Computed values

Task: estimate the r2SCAN+U result for SrVF5 (space group P21/c).
Answer: free path beyond which half of the heat is carried at 300 K by the Boltzmann equation in r2SCAN+U 8.6 nm and share of the heat-carrying phonons' scattering that is by four-phonon collisions at 300 K by the Boltzmann equation in r2SCAN+U 14.0 %

Task: estimate the r2SCAN+U result for SrCu2O3 (space group Cmmm).
Answer: free path beyond which half of the heat is carried at 300 K by the Boltzmann equation in r2SCAN+U 18.8 nm, share of the heat-carrying phonons' scattering that is by four-phonon collisions at 300 K by the Boltzmann equation in r2SCAN+U 6.5 % and rise in the lattice thermal conductivity in r2SCAN+U at 300 K with one isotope of each element 0.7 %

Task: estimate the r2SCAN+U result for Sr6Ni5O15 (space group R-3).
Answer: free path beyond which half of the heat is carried at 300 K by the Boltzmann equation in r2SCAN+U 21.4 nm and share of the heat-carrying phonons' scattering that is by four-phonon collisions at 300 K by the Boltzmann equation in r2SCAN+U 15.5 %

Q: What does r2SCAN+U give for WBO3 (space group C2/c)?
A: The free path beyond which half of the heat is carried at 300 K by the Boltzmann equation in r2SCAN+U is 156.3 nm and the share of the heat-carrying phonons' scattering that is by four-phonon collisions at 300 K by the Boltzmann equation in r2SCAN+U is 4.0 %.